Relaxed structures from a DFT study of these cases:
- (cyclopentadienyl)tris(dimethylamido)hafnium adsorbed on Si0.5Ge0.5(100)-(2×1), with one H on each dimer atom
- the reaction Ge-H* + HfCp(NMe2)3 → Ge-Hf(C5H5)(NMe2)2* + HNMe2 (HfCp(NMe2)3 = (cyclopentadienyl)tris(dimethylamido)hafnium) on Si0.5Ge0.5(100)-(2×1), with one H on each dimer atom
- the reaction Si-H* + HfCp(NMe2)3 → Si-Hf(C5H5)(NMe2)2* + HNMe2 (HfCp(NMe2)3 = (cyclopentadienyl)tris(dimethylamido)hafnium) on Si0.5Ge0.5(100)-(2×1), with one H on each dimer atom
- the reaction Si-H* + HfCp(NMe2)3 → Si-NMe2* + HfH(C5H5)(NMe2)2 (HfCp(NMe2)3 = (cyclopentadienyl)tris(dimethylamido)hafnium) on Si0.5Ge0.5(100)-(2×1), with one H on each dimer atom

They can include metastable forms and reference structures, such as a clean host or a free molecule. Learned potentials proposed many of the starting structures, and made any amorphous part.

A slab (C11Ge28H47HfN3Si28), relaxed in r2SCAN+rVV10 with the first 32 atoms held:
118
Lattice="11.0667 0 0 0 11.0667 0 0 0 32.5" pbc="T T F"
H 3.598 0.842 6.015
H 9.121 0.841 6.006
H 4.704 1.916 6.021
H 10.257 1.954 6.036
H 0.807 3.582 6.037
H 6.372 3.599 6.017
H 1.93 4.685 6.029
H 7.483 4.721 6.046
H 9.133 6.326 6.044
H 3.584 6.371 6
H 4.724 7.488 6.036
H 10.237 7.505 6.044
H 0.831 9.102 6.049
H 6.342 9.119 6.042
H 1.928 10.234 6.017
H 7.467 10.225 6.018
Ge 2.767 0 6.959
Ge 8.3 0 6.959
Si 0 2.767 6.959
Ge 5.533 2.767 6.959
Ge 2.767 5.533 6.959
Si 8.3 5.533 6.959
Si 0 8.3 6.959
Si 5.533 8.3 6.959
Si 1.383 1.383 8.343
Ge 6.917 1.383 8.343
Si 4.15 4.15 8.343
Ge 9.683 4.15 8.343
Si 1.383 6.917 8.343
Si 6.917 6.917 8.343
Ge 4.15 9.683 8.343
Ge 9.683 9.683 8.343
Si 2.724 2.809 9.673
Si 0.048 5.514 9.703
Ge 5.533 5.534 9.721
Ge 2.754 8.278 9.742
Si 8.259 8.302 9.69
Si 5.551 11.045 9.713
Ge 11.063 0.045 9.76
Ge 8.332 2.742 9.787
Ge 4.119 1.384 10.978
Ge 9.664 6.899 10.991
Si 1.367 4.132 11.133
Si 6.934 4.166 11.062
Si 1.393 9.7 11.055
Si 9.713 1.397 11.229
Ge 4.166 6.921 11.223
Ge 6.906 9.663 11.171
Si 2.767 11.06 12.345
Ge 5.538 2.77 12.359
Si 8.276 5.548 12.366
Ge 11.058 8.319 12.368
Si 0.034 2.768 12.572
Ge 2.729 5.497 12.616
Si 5.54 8.304 12.648
Ge 8.34 11.054 12.635
Si 1.455 1.292 13.808
Ge 9.635 4.238 13.848
Si 4.075 9.779 13.825
Ge 6.826 1.431 13.932
Ge 4.226 4.074 13.935
Si 6.99 6.84 13.867
Ge 1.296 6.992 13.943
Si 9.782 9.603 13.911
Si 4.979 0.46 15.099
Ge 3.25 2.185 15.134
Si 6.065 5.058 15.111
Si 10.532 6.042 15.139
Ge 8.812 7.78 15.134
Ge 2.275 8.893 15.132
Si 0.511 10.598 15.055
Ge 7.782 3.314 15.153
H 0.147 11.035 16.437
H 5.297 0.04 16.492
H 5.712 5.421 16.512
H 10.858 5.629 16.536
H 2.825 2.531 16.571
H 8.187 2.974 16.598
H 8.414 8.154 16.571
H 5.644 8.352 16.609
H 2.695 8.616 16.585
H 0.517 8.118 17.43
H 4.489 7.387 17.54
C 5.402 7.981 17.622
H 6.829 10.189 17.709
H 2.191 6.371 17.84
H 6.22 7.304 17.914
H 1.819 0.44 18.121
H 4.398 1.062 18.474
C 0.678 8.488 18.458
H 0.49 9.56 18.451
N 5.249 9.065 18.565
C 6.488 9.802 18.682
C 2.218 6.742 18.878
N 2.009 8.182 18.927
C 2.358 0.394 19.057
H 10.979 8.003 19.082
H 7.297 9.159 19.064
C 3.717 0.731 19.243
H 3.181 6.466 19.314
H 1.434 6.206 19.433
H 6.386 10.647 19.364
Hf 3.559 9.296 19.698
C 1.831 11.054 20.309
H 0.82 10.725 20.497
C 4.036 0.52 20.604
H 6.106 7.82 20.842
H 4.999 0.675 21.067
C 2.867 0.063 21.264
N 4.08 8.117 21.281
C 5.388 7.613 21.637
H 5.362 6.524 21.797
H 2.109 8.164 22.011
C 3.103 7.811 22.304
H 2.791 10.875 22.311
H 3.027 6.727 22.475
H 5.768 8.063 22.568
H 3.353 8.275 23.272

A slab (C11Ge28H47HfN3Si28), relaxed in r2SCAN+rVV10 with the first 32 atoms held:
118
Lattice="11.0667 0 0 0 11.0667 0 0 0 32.5" pbc="T T F"
H 3.598 0.842 6.015
H 9.121 0.841 6.006
H 4.704 1.916 6.021
H 10.257 1.954 6.036
H 0.807 3.582 6.037
H 6.372 3.599 6.017
H 1.93 4.685 6.029
H 7.483 4.721 6.046
H 9.133 6.326 6.044
H 3.584 6.371 6
H 4.724 7.488 6.036
H 10.237 7.505 6.044
H 0.831 9.102 6.049
H 6.342 9.119 6.042
H 1.928 10.234 6.017
H 7.467 10.225 6.018
Ge 2.767 0 6.959
Ge 8.3 0 6.959
Si 0 2.767 6.959
Ge 5.533 2.767 6.959
Ge 2.767 5.533 6.959
Si 8.3 5.533 6.959
Si 0 8.3 6.959
Si 5.533 8.3 6.959
Si 1.383 1.383 8.343
Ge 6.917 1.383 8.343
Si 4.15 4.15 8.343
Ge 9.683 4.15 8.343
Si 1.383 6.917 8.343
Si 6.917 6.917 8.343
Ge 4.15 9.683 8.343
Ge 9.683 9.683 8.343
Si 2.72 2.809 9.672
Si 0.049 5.51 9.704
Ge 5.535 5.533 9.721
Ge 2.753 8.279 9.742
Si 8.262 8.299 9.688
Si 5.549 11.047 9.714
Ge 11.064 0.047 9.761
Ge 8.334 2.74 9.788
Ge 4.112 1.387 10.976
Ge 9.665 6.894 10.992
Si 1.361 4.123 11.14
Si 6.937 4.165 11.062
Si 1.395 9.704 11.055
Si 9.719 1.402 11.233
Ge 4.162 6.917 11.22
Ge 6.912 9.665 11.164
Ge 5.528 2.777 12.351
Si 8.284 5.538 12.371
Ge 11.056 8.322 12.361
Si 2.765 11.065 12.351
Si 0.035 2.763 12.6
Ge 2.725 5.489 12.611
Si 5.544 8.304 12.63
Ge 8.347 11.056 12.632
Si 1.46 1.282 13.841
Si 6.987 6.841 13.847
Si 4.091 9.78 13.81
Ge 6.822 1.434 13.908
Ge 4.221 4.075 13.939
Ge 9.631 4.237 13.884
Ge 1.289 6.982 13.927
Si 9.787 9.605 13.911
Si 5.002 0.449 15.096
Ge 3.275 2.173 15.143
Ge 7.742 3.318 15.148
Si 6.049 5.083 15.109
Ge 8.796 7.788 15.122
Ge 2.295 8.869 15.099
Si 0.526 10.564 15.076
Si 10.527 6.065 15.151
H 5.36 0.03 16.484
H 5.708 5.486 16.506
H 8.366 8.167 16.549
H 2.747 8.555 16.53
H 0.187 10.921 16.483
H 2.88 2.52 16.585
H 8.072 2.936 16.597
H 10.867 5.705 16.561
H 0.461 2.329 16.731
H 2.221 5.968 16.848
H 10.264 3.479 17.165
C 10.817 2.611 17.525
H 10.105 1.775 17.629
H 2.468 4.512 17.832
H 8.608 4.921 17.794
C 2.399 5.6 17.873
H 0.884 7.888 17.905
H 3.376 5.998 18.188
H 1.927 1.441 18.46
N 0.435 2.905 18.763
C 8.831 5.126 18.831
N 1.348 6.012 18.785
H 9.487 7.246 18.769
C 1.262 7.455 18.848
H 2.25 7.902 19.027
C 1.189 1.753 19.214
C 9.287 6.358 19.348
H 0.535 0.885 19.394
Hf 0.14 4.673 19.747
H 0.602 7.78 19.654
H 8.38 3.188 19.831
C 8.703 4.216 19.906
H 1.725 1.981 20.136
C 9.44 6.217 20.745
C 9.081 4.891 21.091
H 2.743 5.74 21.158
N 1.22 4.33 21.433
H 9.783 6.977 21.432
C 2.404 5.019 21.903
H 10.967 2.798 22.024
H 3.225 4.313 22.095
H 9.09 4.474 22.087
C 0.759 3.36 22.404
H 1.545 2.626 22.636
H 2.215 5.557 22.845
H 0.461 3.83 23.354

A slab (C11Ge28H47HfN3Si28), relaxed in r2SCAN+rVV10 with the first 32 atoms held:
118
Lattice="11.0667 0 0 0 11.0667 0 0 0 32.5" pbc="T T F"
H 3.598 0.842 6.015
H 9.121 0.841 6.006
H 4.704 1.916 6.021
H 10.257 1.954 6.036
H 0.807 3.582 6.037
H 6.372 3.599 6.017
H 1.93 4.685 6.029
H 7.483 4.721 6.046
H 9.133 6.326 6.044
H 3.584 6.371 6
H 4.724 7.488 6.036
H 10.237 7.505 6.044
H 0.831 9.102 6.049
H 6.342 9.119 6.042
H 1.928 10.234 6.017
H 7.467 10.225 6.018
Ge 2.767 0 6.959
Ge 8.3 0 6.959
Si 0 2.767 6.959
Ge 5.533 2.767 6.959
Ge 2.767 5.533 6.959
Si 8.3 5.533 6.959
Si 0 8.3 6.959
Si 5.533 8.3 6.959
Si 1.383 1.383 8.343
Ge 6.917 1.383 8.343
Si 4.15 4.15 8.343
Ge 9.683 4.15 8.343
Si 1.383 6.917 8.343
Si 6.917 6.917 8.343
Ge 4.15 9.683 8.343
Ge 9.683 9.683 8.343
Si 2.725 2.808 9.677
Si 0.053 5.51 9.701
Ge 5.532 5.534 9.721
Ge 2.754 8.277 9.741
Si 8.258 8.303 9.689
Si 5.547 11.049 9.714
Ge 11.065 0.045 9.761
Ge 8.333 2.741 9.786
Ge 4.117 1.386 10.99
Ge 9.669 6.897 10.98
Si 1.37 4.131 11.139
Si 6.933 4.162 11.058
Si 1.396 9.7 11.056
Si 9.717 1.401 11.228
Ge 4.158 6.917 11.223
Ge 6.901 9.667 11.166
Si 8.283 5.542 12.349
Ge 5.538 2.776 12.368
Ge 11.057 8.315 12.359
Si 2.763 11.058 12.357
Si 0.04 2.767 12.581
Ge 2.73 5.493 12.629
Si 5.53 8.306 12.637
Ge 8.337 11.061 12.625
Si 1.457 1.291 13.827
Ge 9.634 4.24 13.847
Si 6.99 6.84 13.828
Si 4.075 9.776 13.837
Ge 6.834 1.436 13.933
Ge 1.285 6.99 13.946
Si 9.774 9.605 13.888
Ge 4.228 4.07 13.957
Si 4.997 0.454 15.104
Si 6.084 5.076 15.099
Si 10.505 6.059 15.133
Ge 8.787 7.793 15.106
Ge 2.252 8.899 15.131
Si 0.484 10.596 15.057
Ge 3.26 2.168 15.154
Ge 7.789 3.319 15.16
H 0.094 10.985 16.442
H 5.349 0.037 16.496
H 5.774 5.509 16.492
H 10.807 5.668 16.541
H 8.36 8.167 16.535
H 2.887 2.5 16.61
H 8.198 2.987 16.605
H 2.647 8.598 16.586
H 0.617 2.44 16.933
H 2.047 6.013 16.952
H 3.327 4.803 17.063
H 5.228 3.082 17.418
C 2.917 5.696 17.548
H 3.673 6.494 17.471
H 2.088 0.485 17.78
H 0.559 3.896 17.944
C 0.607 2.806 17.975
H 10.743 2.432 18.429
C 5.246 3.099 18.499
N 1.771 2.367 18.718
C 1.832 0.921 18.762
N 2.549 5.424 18.92
H 4.791 0.985 19.018
H 5.72 5.225 18.96
H 1.083 6.937 19.031
H 0.863 0.491 19.055
C 5.012 1.989 19.347
C 5.513 4.225 19.31
H 2.574 0.575 19.483
C 1.989 6.595 19.555
H 2.698 7.438 19.551
Hf 3.087 3.623 19.696
H 0.456 3.877 20.62
H 1.725 6.379 20.591
C 5.124 2.43 20.682
C 5.428 3.815 20.66
H 5.568 4.452 21.519
H 4.982 1.824 21.565
C 0.881 3.829 21.626
N 2.335 3.754 21.584
H 0.445 2.955 22.131
H 0.547 4.726 22.169
C 2.868 3.729 22.926
H 3.953 3.653 22.92
H 2.471 2.878 23.501
H 2.597 4.64 23.48

A slab (C11Ge28H47HfN3Si28), relaxed in r2SCAN+rVV10 with the first 32 atoms held:
118
Lattice="11.0667 0 0 0 11.0667 0 0 0 32.5" pbc="T T F"
H 3.598 0.842 6.015
H 9.121 0.841 6.006
H 4.704 1.916 6.021
H 10.257 1.954 6.036
H 0.807 3.582 6.037
H 6.372 3.599 6.017
H 1.93 4.685 6.029
H 7.483 4.721 6.046
H 9.133 6.326 6.044
H 3.584 6.371 6
H 4.724 7.488 6.036
H 10.237 7.505 6.044
H 0.831 9.102 6.049
H 6.342 9.119 6.042
H 1.928 10.234 6.017
H 7.467 10.225 6.018
Ge 2.767 0 6.959
Ge 8.3 0 6.959
Si 0 2.767 6.959
Ge 5.533 2.767 6.959
Ge 2.767 5.533 6.959
Si 8.3 5.533 6.959
Si 0 8.3 6.959
Si 5.533 8.3 6.959
Si 1.383 1.383 8.343
Ge 6.917 1.383 8.343
Si 4.15 4.15 8.343
Ge 9.683 4.15 8.343
Si 1.383 6.917 8.343
Si 6.917 6.917 8.343
Ge 4.15 9.683 8.343
Ge 9.683 9.683 8.343
Si 2.723 2.806 9.674
Si 0.051 5.512 9.703
Ge 5.535 5.533 9.721
Ge 2.753 8.278 9.742
Si 8.259 8.302 9.688
Si 5.551 11.047 9.714
Ge 11.063 0.047 9.76
Ge 8.332 2.74 9.788
Ge 4.118 1.385 10.982
Ge 9.665 6.898 10.986
Si 1.365 4.125 11.135
Si 6.934 4.163 11.062
Si 1.394 9.702 11.054
Si 9.714 1.398 11.232
Ge 4.164 6.919 11.22
Ge 6.91 9.668 11.169
Ge 5.529 2.779 12.364
Si 8.287 5.538 12.36
Ge 11.049 8.328 12.362
Si 2.771 11.056 12.35
Si 0.032 2.765 12.585
Ge 2.729 5.489 12.61
Si 5.544 8.305 12.636
Ge 8.34 11.06 12.642
Si 1.459 1.284 13.814
Si 6.994 6.837 13.837
Si 4.088 9.776 13.83
Ge 6.826 1.448 13.93
Ge 9.629 4.232 13.867
Ge 1.286 6.983 13.915
Si 9.778 9.605 13.923
Ge 4.223 4.079 13.952
Si 4.991 0.464 15.101
Ge 3.248 2.179 15.145
Si 6.066 5.084 15.11
Si 10.529 6.055 15.134
Ge 8.795 7.775 15.128
Ge 2.279 8.863 15.109
Si 0.531 10.576 15.057
Ge 7.767 3.323 15.173
H 5.341 0.053 16.492
H 5.724 5.525 16.495
H 10.886 5.683 16.533
H 0.23 10.973 16.462
H 2.803 2.51 16.58
H 8.133 2.94 16.617
H 8.364 8.13 16.557
H 2.67 8.529 16.559
H 8.903 10.98 17.006
H 10.377 3.366 17.076
H 5.307 2.954 17.427
H 10.559 1.667 17.516
C 10.453 2.67 17.926
C 8.739 10.704 18.039
H 6.579 10.169 18.063
H 6.607 3.842 18.234
H 8.896 4.802 18.349
C 5.739 3.207 18.412
H 4.412 0.897 18.535
H 0.316 2.926 18.459
C 7.512 10.276 18.594
N 9.301 2.77 18.791
H 4.983 3.805 18.944
H 10.744 11 18.975
C 9.708 10.715 19.075
N 6.1 2.023 19.157
C 9.119 4.152 19.211
C 4.925 1.229 19.452
Hf 7.995 1.453 19.665
H 10.025 4.548 19.694
H 8.296 4.246 19.925
H 5.183 0.34 20.033
H 4.194 1.804 20.041
C 7.716 10.046 19.975
C 9.076 10.312 20.269
H 6.97 9.717 20.685
H 9.539 10.234 21.241
N 8.047 2.032 21.626
H 10.137 1.815 21.69
H 6.003 2.378 21.923
C 9.294 2.007 22.36
C 6.933 2.345 22.493
H 9.486 2.971 22.856
H 7.067 3.324 22.979
H 9.304 1.232 23.144
H 6.815 1.604 23.3

A slab (C11Ge28H47HfN3Si28), relaxed in r2SCAN+rVV10 with the first 32 atoms held:
118
Lattice="11.0667 0 0 0 11.0667 0 0 0 32.5" pbc="T T F"
H 3.598 0.842 6.015
H 9.121 0.841 6.006
H 4.704 1.916 6.021
H 10.257 1.954 6.036
H 0.807 3.582 6.037
H 6.372 3.599 6.017
H 1.93 4.685 6.029
H 7.483 4.721 6.046
H 9.133 6.326 6.044
H 3.584 6.371 6
H 4.724 7.488 6.036
H 10.237 7.505 6.044
H 0.831 9.102 6.049
H 6.342 9.119 6.042
H 1.928 10.234 6.017
H 7.467 10.225 6.018
Ge 2.767 0 6.959
Ge 8.3 0 6.959
Si 0 2.767 6.959
Ge 5.533 2.767 6.959
Ge 2.767 5.533 6.959
Si 8.3 5.533 6.959
Si 0 8.3 6.959
Si 5.533 8.3 6.959
Si 1.383 1.383 8.343
Ge 6.917 1.383 8.343
Si 4.15 4.15 8.343
Ge 9.683 4.15 8.343
Si 1.383 6.917 8.343
Si 6.917 6.917 8.343
Ge 4.15 9.683 8.343
Ge 9.683 9.683 8.343
Si 2.725 2.806 9.674
Si 0.048 5.515 9.703
Ge 5.535 5.535 9.722
Ge 2.755 8.278 9.741
Si 8.256 8.303 9.69
Si 5.551 11.044 9.714
Ge 11.064 0.047 9.759
Ge 8.331 2.741 9.787
Ge 4.12 1.381 10.982
Ge 9.66 6.899 10.989
Si 1.367 4.13 11.131
Si 6.935 4.165 11.061
Si 1.397 9.703 11.052
Si 9.711 1.396 11.228
Ge 4.168 6.924 11.223
Ge 6.902 9.662 11.174
Ge 5.537 2.773 12.36
Si 8.277 5.544 12.366
Ge 11.049 8.331 12.354
Si 2.774 11.053 12.354
Si 0.033 2.767 12.571
Ge 2.732 5.497 12.607
Ge 8.337 11.054 12.636
Si 5.538 8.304 12.658
Si 1.457 1.293 13.802
Ge 6.827 1.434 13.931
Ge 4.228 4.081 13.936
Ge 9.635 4.234 13.853
Si 6.995 6.837 13.866
Ge 1.284 6.991 13.909
Si 9.776 9.604 13.913
Si 4.076 9.775 13.855
Si 4.979 0.478 15.106
Ge 3.244 2.193 15.13
Si 6.069 5.059 15.115
Si 10.537 6.048 15.126
Ge 8.812 7.778 15.136
Ge 2.24 8.882 15.12
Si 0.504 10.607 15.053
Ge 7.783 3.311 15.16
H 0.186 11.044 16.444
H 5.313 0.104 16.509
H 5.715 5.429 16.515
H 10.915 5.644 16.512
H 2.816 2.532 16.568
H 8.185 2.962 16.604
H 8.41 8.146 16.571
H 2.582 8.536 16.576
H 5.129 8.836 16.766
H 8.769 10.526 16.765
H 6.253 7.607 17.37
H 4.512 7.42 17.634
C 5.335 8.151 17.603
H 7.211 10.774 17.575
H 8.458 5.48 17.736
C 8.284 10.681 17.743
H 10.526 9.137 18.025
H 8.659 0.574 18.133
H 9.471 6.804 18.324
H 3.958 10.27 18.371
C 8.782 6.022 18.644
N 8.557 9.592 18.653
H 6.396 4.938 18.932
N 5.459 8.871 18.862
C 9.971 9.457 18.922
H 3.381 8.849 19.244
C 4.224 9.555 19.165
H 9.346 5.3 19.256
H 10.42 10.404 19.26
N 7.657 6.578 19.354
H 10.156 8.704 19.697
C 6.748 5.538 19.786
Hf 7.241 8.535 19.798
H 4.295 10.107 20.101
H 5.862 5.963 20.268
H 7.218 4.843 20.5
H 6.003 11.019 21.409
H 8.664 10.768 21.553
C 6.539 10.118 21.669
C 7.943 9.989 21.751
H 4.907 8.631 21.996
C 5.962 8.861 21.983
C 8.236 8.65 22.099
H 9.221 8.227 22.234
C 7.009 7.956 22.253
H 6.903 6.913 22.508

A slab (C11Ge28H47HfN3Si28), relaxed in r2SCAN+rVV10 with the first 32 atoms held:
118
Lattice="11.0667 0 0 0 11.0667 0 0 0 32.5" pbc="T T F"
H 3.598 0.842 6.015
H 9.121 0.841 6.006
H 4.704 1.916 6.021
H 10.257 1.954 6.036
H 0.807 3.582 6.037
H 6.372 3.599 6.017
H 1.93 4.685 6.029
H 7.483 4.721 6.046
H 9.133 6.326 6.044
H 3.584 6.371 6
H 4.724 7.488 6.036
H 10.237 7.505 6.044
H 0.831 9.102 6.049
H 6.342 9.119 6.042
H 1.928 10.234 6.017
H 7.467 10.225 6.018
Ge 2.767 0 6.959
Ge 8.3 0 6.959
Si 0 2.767 6.959
Ge 5.533 2.767 6.959
Ge 2.767 5.533 6.959
Si 8.3 5.533 6.959
Si 0 8.3 6.959
Si 5.533 8.3 6.959
Si 1.383 1.383 8.343
Ge 6.917 1.383 8.343
Si 4.15 4.15 8.343
Ge 9.683 4.15 8.343
Si 1.383 6.917 8.343
Si 6.917 6.917 8.343
Ge 4.15 9.683 8.343
Ge 9.683 9.683 8.343
Si 2.723 2.805 9.677
Si 0.049 5.509 9.701
Ge 5.534 5.532 9.721
Ge 2.752 8.281 9.742
Si 8.259 8.304 9.688
Si 5.547 11.047 9.713
Ge 11.064 0.047 9.762
Ge 8.337 2.74 9.787
Ge 4.115 1.381 10.988
Ge 9.665 6.895 10.981
Si 1.358 4.119 11.137
Si 6.94 4.164 11.058
Si 1.394 9.705 11.06
Si 9.721 1.403 11.236
Ge 4.16 6.918 11.216
Ge 6.909 9.674 11.166
Ge 5.547 2.767 12.356
Si 8.283 5.545 12.359
Ge 11.053 8.316 12.355
Si 2.759 11.064 12.367
Si 0.033 2.763 12.606
Ge 2.72 5.486 12.6
Si 5.539 8.309 12.626
Ge 8.346 11.066 12.638
Si 6.988 6.851 13.83
Si 4.086 9.771 13.823
Si 1.459 1.287 13.862
Ge 6.84 1.447 13.944
Ge 4.223 4.071 13.913
Ge 9.621 4.243 13.873
Ge 1.28 6.971 13.921
Si 9.782 9.6 13.9
Si 5.006 0.444 15.097
Ge 3.293 2.18 15.145
Si 6.033 5.101 15.08
Si 10.509 6.066 15.144
Ge 8.786 7.796 15.122
Ge 2.283 8.85 15.107
Si 0.522 10.547 15.067
Ge 7.748 3.357 15.18
H 5.642 5.541 16.449
H 5.343 0.009 16.484
H 10.844 5.693 16.548
H 8.363 8.182 16.548
H 0.172 10.869 16.478
H 2.951 2.551 16.594
H 8.116 3.062 16.646
H 0.381 3.352 16.603
H 2.677 8.516 16.555
H 10.347 1.982 16.793
H 8.663 0.564 17.032
C 0.072 2.544 17.287
H 0.942 1.877 17.396
H 7.752 5.528 17.71
C 8.469 0.526 18.095
H 6.382 1.276 18.231
H 5.726 4.078 18.291
H 0.888 4.77 18.435
N 10.705 3.069 18.559
C 7.259 0.889 18.726
C 8.101 5.323 18.735
H 9.192 5.365 18.722
H 10.387 10.821 18.927
C 9.373 0.091 19.093
C 0.676 3.925 19.108
H 1.623 3.377 19.237
N 7.635 4.033 19.215
C 6.191 4.003 19.287
H 7.732 6.142 19.37
Hf 9.001 2.566 19.592
H 5.838 3.083 19.754
H 5.808 4.845 19.881
C 7.41 0.679 20.115
H 0.377 4.328 20.076
C 8.718 0.183 20.343
H 6.667 0.873 20.876
H 9.138 10.993 21.304
H 0.084 1.739 21.392
N 9.561 3.117 21.469
H 8.12 4.574 21.882
C 10.663 2.419 22.097
C 8.934 4.047 22.381
H 0.365 3.122 22.451
H 9.655 4.794 22.746
H 10.339 1.826 22.967
H 8.525 3.539 23.268

A slab (C9Ge28H40HfN2Si28), relaxed in r2SCAN+rVV10 with the first 32 atoms held:
108
Lattice="11.0667 0 0 0 11.0667 0 0 0 32.5" pbc="T T F"
H 3.598 0.842 6.015
H 9.121 0.841 6.006
H 4.704 1.916 6.021
H 10.257 1.954 6.036
H 0.807 3.582 6.037
H 6.372 3.599 6.017
H 1.93 4.685 6.029
H 7.483 4.721 6.046
H 9.133 6.326 6.044
H 3.584 6.371 6
H 4.724 7.488 6.036
H 10.237 7.505 6.044
H 0.831 9.102 6.049
H 6.342 9.119 6.042
H 1.928 10.234 6.017
H 7.467 10.225 6.018
Ge 2.767 0 6.959
Ge 8.3 0 6.959
Si 0 2.767 6.959
Ge 5.533 2.767 6.959
Ge 2.767 5.533 6.959
Si 8.3 5.533 6.959
Si 0 8.3 6.959
Si 5.533 8.3 6.959
Si 1.383 1.383 8.343
Ge 6.917 1.383 8.343
Si 4.15 4.15 8.343
Ge 9.683 4.15 8.343
Si 1.383 6.917 8.343
Si 6.917 6.917 8.343
Ge 4.15 9.683 8.343
Ge 9.683 9.683 8.343
Si 2.725 2.809 9.675
Si 0.054 5.508 9.703
Ge 5.531 5.532 9.718
Ge 2.751 8.281 9.748
Si 8.259 8.303 9.686
Si 5.546 11.047 9.712
Ge 11.063 0.046 9.758
Ge 8.339 2.74 9.79
Ge 4.116 1.385 10.983
Ge 9.666 6.897 10.98
Si 1.371 4.128 11.143
Si 6.93 4.16 11.055
Si 1.395 9.715 11.062
Si 9.731 1.404 11.237
Ge 4.153 6.905 11.222
Ge 6.904 9.665 11.161
Si 8.273 5.544 12.345
Si 2.754 0.02 12.367
Ge 5.537 2.768 12.362
Ge 11.054 8.321 12.354
Si 0.064 2.76 12.603
Ge 2.739 5.47 12.639
Si 5.528 8.301 12.621
Ge 8.341 11.062 12.617
Ge 9.629 4.236 13.833
Si 6.974 6.837 13.829
Si 4.073 9.777 13.799
Si 1.516 1.333 13.895
Ge 6.825 1.421 13.922
Ge 1.28 6.983 13.932
Si 9.778 9.615 13.887
Ge 4.21 4.005 13.972
Si 0.501 10.606 15.044
Si 4.975 0.445 15.075
Ge 7.779 3.316 15.137
Si 6.059 5.059 15.084
Si 10.478 6.069 15.11
Ge 8.771 7.805 15.094
Ge 2.257 8.9 15.098
Ge 3.26 2.19 15.385
H 3.178 6.038 16.175
H 0.132 10.946 16.449
H 5.409 10.96 16.396
H 2.018 4.748 16.503
H 5.753 5.457 16.492
H 10.749 5.672 16.522
H 8.354 8.172 16.53
H 8.193 2.993 16.59
H 2.669 8.607 16.556
C 2.576 5.58 16.973
H 1.828 6.311 17.305
H 6.009 1.781 17.521
Hf 3.136 3.126 18.035
N 3.402 5.105 18.065
H 4.72 6.747 18.054
H 10.787 1.434 18.18
H 1.343 0.801 18.432
C 5.373 1.983 18.369
H 10.382 3.849 18.357
H 4.083 0.166 18.463
N 1.19 2.903 18.541
C 4.073 6.185 18.742
C 0.643 1.577 18.757
H 0.655 4.918 18.809
C 4.356 1.129 18.872
C 0.24 3.92 18.946
H 6.059 3.987 19.017
C 5.41 3.139 19.171
H 3.345 6.896 19.155
H 4.684 5.807 19.56
H 0.404 1.406 19.818
C 3.77 1.762 19.991
H 11.032 3.807 20.004
C 4.406 3.017 20.163
H 2.962 1.373 20.593
H 4.167 3.747 20.923

A slab (C9Ge28H40HfN2Si28), relaxed in r2SCAN+rVV10 with the first 32 atoms held:
108
Lattice="11.0667 0 0 0 11.0667 0 0 0 32.5" pbc="T T F"
H 3.598 0.842 6.015
H 9.121 0.841 6.006
H 4.704 1.916 6.021
H 10.257 1.954 6.036
H 0.807 3.582 6.037
H 6.372 3.599 6.017
H 1.93 4.685 6.029
H 7.483 4.721 6.046
H 9.133 6.326 6.044
H 3.584 6.371 6
H 4.724 7.488 6.036
H 10.237 7.505 6.044
H 0.831 9.102 6.049
H 6.342 9.119 6.042
H 1.928 10.234 6.017
H 7.467 10.225 6.018
Ge 2.767 0 6.959
Ge 8.3 0 6.959
Si 0 2.767 6.959
Ge 5.533 2.767 6.959
Ge 2.767 5.533 6.959
Si 8.3 5.533 6.959
Si 0 8.3 6.959
Si 5.533 8.3 6.959
Si 1.383 1.383 8.343
Ge 6.917 1.383 8.343
Si 4.15 4.15 8.343
Ge 9.683 4.15 8.343
Si 1.383 6.917 8.343
Si 6.917 6.917 8.343
Ge 4.15 9.683 8.343
Ge 9.683 9.683 8.343
Si 2.72 2.811 9.675
Si 0.05 5.509 9.703
Ge 5.529 5.534 9.725
Ge 2.754 8.278 9.739
Si 8.262 8.301 9.686
Si 5.548 11.047 9.711
Ge 0 0.044 9.767
Ge 8.335 2.743 9.785
Ge 4.114 1.387 10.977
Ge 9.668 6.897 10.985
Si 1.362 4.126 11.144
Si 6.941 4.167 11.058
Si 1.397 9.692 11.061
Si 9.724 1.414 11.232
Ge 4.145 6.913 11.227
Ge 6.909 9.667 11.158
Ge 5.542 2.772 12.349
Si 8.283 5.548 12.361
Ge 0.006 8.291 12.369
Si 2.765 11.063 12.351
Si 0.028 2.784 12.61
Ge 2.698 5.496 12.638
Si 5.538 8.302 12.619
Ge 8.35 11.063 12.612
Si 1.461 1.288 13.838
Si 6.987 6.85 13.831
Si 4.086 9.767 13.805
Ge 6.842 1.434 13.913
Ge 4.226 4.075 13.923
Ge 9.648 4.302 13.889
Si 9.789 9.603 13.866
Ge 1.221 6.934 14.004
Si 0.52 10.553 15.041
Si 5.021 0.43 15.079
Ge 3.307 2.157 15.121
Ge 7.768 3.336 15.131
Si 6.055 5.082 15.087
Ge 8.807 7.801 15.085
Ge 2.28 8.856 15.085
Si 10.5 6.03 15.375
H 10.534 2.213 16.21
H 8.292 8.332 16.438
H 5.364 0.02 16.475
H 0.651 3.493 16.494
H 5.703 5.481 16.488
H 2.714 8.63 16.543
H 0.164 10.882 16.456
H 2.967 2.49 16.579
H 8.126 3.021 16.597
C 0.102 2.667 16.985
H 0.856 1.932 17.292
H 7.8 6.482 17.633
H 3.058 6.728 17.92
Hf 10.687 5.124 18.026
N 10.392 3.153 18.107
H 9.023 1.555 18.151
H 1.46 7.397 18.222
H 3.449 4.317 18.265
N 1.593 5.303 18.44
H 9.786 8.107 18.419
C 8.48 6.3 18.45
C 2.167 6.63 18.553
C 9.724 2.088 18.809
H 2.101 3.299 18.807
C 2.536 4.296 18.878
C 9.531 7.159 18.87
H 10.449 1.349 19.176
H 7.815 4.325 19.199
C 8.48 5.17 19.289
H 2.464 6.858 19.588
H 9.171 2.477 19.662
H 2.839 4.463 19.922
C 10.175 6.555 19.972
C 9.539 5.311 20.219
H 11.018 6.953 20.516
H 9.815 4.602 20.985
